First-principles data

compound  space group  case  measured  method  remark  result
NiSiV(110) slab  F4̄3m, cubic  9.7 Å film  -  PBE  -  surface energy 1.93 J/m2
B1 BaTe  -  neutral C interstitial defect (Cᵢ), 32-atom cell  -  PBE  -  net spin moment of the cell 2 μB
NiSb₂Sn(112̄0) slab  R3m, rhombohedral  6.3 Å film  -  PET-OMat-S (machine-learned potential)  -  surface energy 0.23 J/m2
Al2B4N3P3  Cm  -  -  PET-OMAD-S (machine-learned potential)  -  formation energy -0.37 eV/atom
CN₂Ta₃(010) slab  Imm2, orthorhombic  9.0 Å film  -  r2SCAN  doubtful: it includes the strain energy of another functional's geometry  surface energy 3.68 J/m2
HgMn₂Sn  Pmmm, orthorhombic  Zn substitutional on Sn (Zn_Sn), 1 in 8  -  LDA  doubtful: it includes the strain energy of another functional's geometry  substitution energy -0.17 eV
Al₄CuTi  P4/nmm, tetragonal  vanadium substitutional on Ti, 1 in 4  -  PBE  -  lattice constant a 4.034 Å; lattice constant c 13.28 Å; mean distance from the doped site to its 8 nearest neighbours 2.645 Å; change in volume per atom -1.424 %
ZrPtSi  Pnma  -  -  PW91  doubtful: it includes the strain energy of another functional's geometry  formation energy -1.16 eV/atom
Ga₄S₂SeTe  -  neutral antisite Te on the Se sublattice (Te_Se) in a sheet, 32-atom cell  -  HSE06  -  calculated widest gap near the Fermi level 2.274 eV; calculated gap between filled and empty levels 2.274 eV
AlCuTe₂  R3̄m, rhombohedral  neutral antisite Al on the Te sublattice (Al_Te), 28-atom cell, from the pure elements  -  PET-OMat-S (machine-learned potential)  -  formation energy 1.49 eV
Al₂AsP  R3̄m, rhombohedral  neutral Al-site vacancy (V_Al), 52-atom cell, from the pure elements  -  PBE+D3(BJ)  doubtful: it includes the strain energy of another functional's geometry  formation energy 1.87 eV
Au5CuSn6  P-3m1  (10-10) surface, 3.7 Å film  -  PBEsol  -  surface energy 0.64 J/m2
Au₂CuPt₃(100) slab  C2/m, monoclinic  4.3 Å film  -  PBE  -  mean distance to the nearest neighbour 2.701 Å; distance between the film's outermost nuclei 3.086 Å; shortest distance between two atoms 2.673 Å
Cd₂Te₃Zn  P3m1, trigonal  -  -  PBE  -  calculated band gap 0.58 eV
In₂SSe  Cm, monoclinic  two-dimensional crystal, 3 layers  -  PBE+D3(BJ)  -  cleavage energy 0.54 J/m2
CoCu(112̄0) slab  P6̄m2, hexagonal  7.4 Å film  -  PBEsol  -  work function 4.54 eV
L12 AgAu₃(111) slab  -  4.7 Å film  -  r2SCAN  doubtful  work function 5.21 eV
Pt₂S₇SbSn₂  P3m1, trigonal  far pair  -  PBE  doubtful: it includes the strain energy of another functional's geometry  interaction energy of the pair (negative for attraction) 0.564 eV
Nb₂SSe₇Ta₂  Cm, monoclinic  -  -  PBE+D3(BJ)  -  density of states within about 0.4 eV of the Fermi level 0.498 states/eV per atom
BN  Fmm2, orthorhombic  two-dimensional crystal, 5 layers  BN (cubic, F-43m): electron affinity = -0.3 eV  HSE06@PBE  -  electron affinity 1.02 eV
B₆P  R3̄m, rhombohedral  -  band gap = 3.3 eV (300 K, indirect)  HSE06@PBE  -  calculated widest gap near the Fermi level 3.191 eV; calculated gap between filled and empty levels 3.191 eV
Al₂GeO₆Sn  R3, rhombohedral  -  -  PBEsol  -  volume 10.2 Å³/atom
Mg4S2SeTe  P3m1  (11-20) surface, 6.3 Å film  -  PBEsol  -  mean distance to the nearest neighbour 2.453 Å; distance between the film's outermost nuclei 5.049 Å; shortest distance between two atoms 2.362 Å
B2 TiRu  Pm-3m  -  -  LDA  -  density of states within about 0.4 eV of the Fermi level 0.309 states/eV per atom